Calculated properties

With r2SCAN meta-GGA, we obtain for Sr2CuWO6 (I4/m) a density of 6.94 g/cm3, a ΔE vs. competing phases of 15 meV per atom and an E_coh of 5.76 eV/atom. Calculations on FeMoO4Br (Cm) with r2SCAN+U+rVV10 yield a density of 4.12 g/cm3 and a ΔE vs. competing phases of 80 meV per atom. With DFT (PBE), we obtain for KAlSe2 (I-42d) a density of 3.12 g/cm3, a ΔE vs. competing phases of 42 meV per atom and an E_coh of 3.50 eV/atom. Calculations on Dy2W3O12 (C2/c) with r2SCAN meta-GGA yield a density of 7.78 g/cm3 and a ΔE vs. competing phases of -23 meV per atom. Experimentally, it has a density of 7690 kg/m³.